First-principles data

Compound & Symmetry & Case & Functional & Remark & Result \\
\hline
Ca$_3$LaP$_3$ & #161 & elements: metals & r2SCAN & - & E$_{form}$ of the lowest-energy stoichiometric antisite pair -0.01 eV \\
K$_2$AuI & #141 & - & HSE06 & - & calculated E$_g$^dir 3.68 eV; calculated band gap in the presence of spin-orbit coupling 3.55 eV \\
Mg$_2$HgTe$_3$ & #9 & (010) face & the study of adsorption in HSE06 (starting from r2SCAN+rVV10's structures) & - & E$_{ads}$ of CO (HSE06) -0.37 eV \\
ThCu$_2$Ge$_2$ & #12 & - & r2SCAN & - & volume 17.6 Å³/atom \\
SrPd$_3$Cu$_2$ & #191 & (20$\bar{2}$1) face & r2SCAN+rVV10 & - & E$_{surf}$ 1.56 J/m2 \\
L11 PdPt & #166 & - & r2SCAN & - & theoretical density 16.60 g/cm^3; energy above the convex hull of competing phases -4 meV atom⁻¹; atomization energy per atom 4.91 eV atom⁻¹; DOS at the Fermi level 1.77 per eV per atom \\
MgB$_2$C$_2$ & #140 & - & HSE06 & - & volume 9.1 Å³/atom \\
Ag$_{16}$Cu$_8$RuO$_4$(PO$_4$)$_7$ & #1 & - & r2SCAN & the magnetic order is undecided & largest atom-resolved magnetic moment 0.40 μB; volume magnetization μ$_{0M}$ 0.01 T; E(lowest non-FM order) − E(FM) 0.0 meV per magnetic atom \\